DFT-r2SCAN predicts that a neutral Ti-site vacancy in half-Heusler TiPdGe (48-atom simulation cell, with respect to the elemental phases) has a defect formation energy of 4.0 eV. DFT-PBEsol gives neutral antisite In on the Ga sublattice (site 2 of 3) in In4Ga3AlSb8 (Cm) (cell size N_atoms = 32) (remark: doubtful: it relaxed to a cell whose proportions differ from the given one's by over 8%) a computed gap between filled and empty levels of 0.000 eV. DFT (LDA) gives the (001) surface of USb (Fm-3m) (9.1 Å film) a net moment of 1.3 μB/atom. DFT-PBEsol predicts that Rh substituting for Al in AgAlTe2 (I-42d) (1 in 8) (remark: doubtful: the cell isn't fully relaxed) has a net spin moment of the cell of 0.073 μB and a largest spin moment on one atom of 0.034 μB. DFT-r2SCAN predicts that CaRu2BSnSi (P4mm) has a volume of 17 Å³/atom. DFT-r2SCAN gives the (11-20) facet of Zr3TiAs4 (P3m1) (7.5 Å thick layer) a density of states within about 0.2 eV of the Fermi level of 0.631 states/eV per atom. r²SCAN+D3(BJ)-ATM predicts that the (001) facet of YCu4 (I4/mmm) (8.9 Å thick layer) has a surface energy of 1.5 J/m2. PET-OMat-S (machine-learned potential) gives Ti2Ru4PtAl3 (R3m) a lowest optical phonon at the zone centre (negative if imaginary) of 109.5 cm⁻¹. HSEsol predicts that the (100) surface of VCu3O6 (Cmc21) (7.9 Å film) has a net moment of 0.2 μB/atom. PBEsol+D3(BJ) predicts that neutral antisite As on the Al sublattice (site 2 of 8) in Al8PAs5Sb2 (Pm) (48-atom simulation cell, with respect to the elemental phases) (remark: doubtful: it includes the strain energy of another functional's geometry) has a defect formation energy of 2.1 eV. rVV10 gives a 2D sheet of Zr2Se3Te (Cm) (1L) a cleavage energy of 0.4 J/m2. DFT (LDA) predicts that the (110) facet of YSc2Ni3 (P4/mmm) (9.0 Å thick layer) has a density of states within about 0.2 eV of the Fermi level of 0.702 states/eV per atom.